Calculated properties

1. AlOs (space group Pm-3m, No. 221), P_i, at 1 bar P2, assuming no compound formation: r²SCAN+rVV10 on rescaled r²SCAN geometries (remark: not checked against measurements) log10 of the phosphorus solubility (atoms per host atom) at 100 °C -40.7, log10 of the phosphorus solubility (atoms per host atom) at 400 °C -24.8, log10 of the phosphorus solubility (atoms per host atom) at 800 °C -17.4